r2SCAN gives the point defect Br_S in orthorhombic palladium disulfide (1-in-16 replacement) a density of states within about 0.4 eV of the Fermi level of 0.219 states/eV per atom.

PBE+D3(BJ) gives trigonal Re1 S3 Se1 W1 in P3m1 (remark: doubtful: the average over energy may be far from the value at the Fermi level itself, and can even change the other way) a density of states within about 0.4 eV of the Fermi level of 0.445 states/eV per atom.